Simulation summary

Task: estimate the transition-state theory on optB88-vdW//r2SCAN+rVV10 result for Mo(CO)6 adsorbed on a full inhibitor layer of trimethoxy(phenyl)silane (bound by SiPh(OMe)3 + H* → SiC8H11O2* + CH4O; 2.1 per nm²), less one molecule per cell, on amorphous SiO₂ surface with an OH density of 4.1 nm⁻² (A = 1.45 nm², P = 10 Pa) (remark: not checked against measurements; one patch of a glass that a learned potential made; the reference layer relaxed to a lower form; the slab has a lower form; with estimated vibrations).
Answer: log₁₀ of the equilibrium fractional surface coverage of the undissociated molecule at 250 °C, reactions excluded -4.1

Q: What does transition-state theory on rev-vdW-DF2//r2SCAN+rVV10 give for GaCl3 adsorbed on a full inhibitor layer of butanethiol (bound by BuSH → C4H9S* + ½ H2; 5.9 per nm²) on bare Mo(110) surface (A = 1.54 nm², P = 10 Pa) (remark: not checked against measurements; with estimated vibrations)?
A: The log₁₀ of the equilibrium fractional surface coverage of the undissociated molecule at 250 °C, reactions excluded is -9.7.

Task: estimate the transition-state theory on r2SCAN+rVV10 result for H2O adsorbed on a full inhibitor layer of butylamine (bound by BuNH2 + OH* → C4H10N* + H2O; 4.2 per nm²) on amorphous HfO₂ surface with an OH density of 6.7 nm⁻² (A = 1.19 nm², P = 10 Pa) (remark: this method missed its lab check on layers' densities and losses; one patch of a glass that a learned potential made).
Answer: log₁₀ of the equilibrium fractional surface coverage of the undissociated molecule at 250 °C, reactions excluded -4.4

Q: What does transition-state theory on r2SCAN+rVV10 give for bis(cyclopentadienyl)cobalt adsorbed on bare W(110) (1.13 nm² cell, gas at 10 Pa) (remark: the adsorbed molecule has a nearly broken bond)?
A: The log₁₀ of the equilibrium fractional surface coverage of the undissociated molecule at 250 °C, reactions excluded is 0.0.

Q: What does transition-state theory on optB88-vdW//r2SCAN+rVV10 give for tetrakis(dimethylamido)hafnium adsorbed on a full inhibitor layer of (dimethylamino)trimethylsilane (bound by SiMe3(NMe2) → SiC5H14N* + ½ H2; 1.8 per nm²), less one molecule per cell, on bare Pt(111) surface (A = 1.67 nm², P = 10 Pa) (remark: not checked against measurements; with estimated vibrations)?
A: The log₁₀ of the equilibrium fractional surface coverage of the undissociated molecule at 250 °C, reactions excluded is 0.0.

Q: What does transition-state theory on r2SCAN+rVV10 give for RuO4 adsorbed on a full inhibitor layer of 1,2,4-triazole (bound by triazole → C2H2N3* + ½ H2; 5.6 per nm²), less one molecule per cell, on bare TiN(100) slab (A = 1.78 nm², P = 10 Pa) (remark: not checked against measurements; with estimated vibrations)?
A: The log₁₀ of the equilibrium fractional surface coverage of the undissociated molecule at 250 °C, reactions excluded is 0.0.

Task: estimate the transition-state theory on optB88-vdW//r2SCAN+rVV10 result for tricarbonyl(1,3-cyclohexadiene)ruthenium adsorbed on a full inhibitor layer of pyridine (bound by pyridine → pyridine*; 2.5 per nm²), less one molecule per cell, on bare Ru(0001) surface (A = 1.57 nm², P = 10 Pa) (remark: not checked against measurements; with estimated vibrations).
Answer: log₁₀ of the equilibrium fractional surface coverage of the undissociated molecule at 250 °C, reactions excluded 0.0

Task: estimate the transition-state theory on optB88-vdW//r2SCAN+rVV10 result for bis(cyclopentadienyl)dihydridomolybdenum adsorbed on bare C54 TiSi₂(001) surface (A = 1.57 nm², P = 10 Pa) (remark: not checked against measurements; the adsorbed molecule has a nearly broken bond; the slab has a lower form).
Answer: log₁₀ of the equilibrium fractional surface coverage of the undissociated molecule at 250 °C, reactions excluded 0.0

Q: What does transition-state theory on r2SCAN+rVV10 give for HfCl4 adsorbed on Co(0001) surface with a full monolayer of hydrogen adsorbed at fcc sites (A = 0.84 nm², P = 10 Pa) (remark: not checked against measurements; another reaction may be faster)?
A: The log₁₀ of the equilibrium fractional surface coverage of the undissociated molecule at 250 °C, reactions excluded is -8.4.

Q: What does transition-state theory on optB88-vdW//r2SCAN+rVV10 give for 1,2,4-triazole adsorbed on amorphous Al₂O₃ surface with an OH density of 7.2 nm⁻² (A = 1.11 nm², P = 10 Pa) (remark: not checked against measurements; includes a surface proton's move; one patch of a glass that a learned potential made; the slab has a lower form)?
A: The log₁₀ of the equilibrium fractional surface coverage of the undissociated molecule at 250 °C, reactions excluded is -0.1.

Task: estimate the transition-state theory on HSE06-D3(BJ)//r2SCAN+rVV10 result for RuO4 adsorbed on beta-Si₃N₄ (0001) with 6.0 OH and 6.0 NH groups per nm² (A = 1.50 nm², P = 10 Pa) (remark: not checked against measurements; the slab has a lower form).
Answer: log₁₀ of the equilibrium fractional surface coverage of the undissociated molecule at 250 °C, reactions excluded -7.4

Task: estimate the transition-state theory on r2SCAN+rVV10 result for tricarbonyl(trimethylenemethane)ruthenium adsorbed on a full inhibitor layer of hexafluoroacetylacetone (enol) (bound by Hhfac → C5HO2F6* + ½ H2; 2.7 per nm²), less one molecule per cell, on bare Cu(111) surface (A = 1.48 nm², P = 10 Pa) (remark: not checked against measurements; the inhibitors move aside, over an unknown barrier; with estimated vibrations).
Answer: log₁₀ of the equilibrium fractional surface coverage of the undissociated molecule at 250 °C, reactions excluded -0.8

Q: What does transition-state theory on rev-vdW-DF2//r2SCAN+rVV10 give for MoCl5 adsorbed on a full inhibitor layer of ethanol (bound by EtOH + OH* → C2H5O* + H2O; 5.6 per nm²), less one molecule per cell, on Cu2O(100) with 5.6 bridging OH per nm² (a model of copper's native oxide) (1.43 nm² cell, gas at 10 Pa) (remark: not checked against measurements; with estimated vibrations)?
A: The log₁₀ of the equilibrium fractional surface coverage of the undissociated molecule at 400 °C, reactions excluded is -5.5.

Q: What does transition-state theory on rev-vdW-DF2//r2SCAN+rVV10 give for tetrakis(tert-butoxo)hafnium adsorbed on hydroxylated m-ZrO₂(-111), bridging OH coverage 4.5 nm⁻² (A = 1.33 nm², P = 10 Pa) (remark: not checked against measurements; includes a rearrangement of the surface)?
A: The log₁₀ of the equilibrium fractional surface coverage of the undissociated molecule at 250 °C, reactions excluded is -2.4.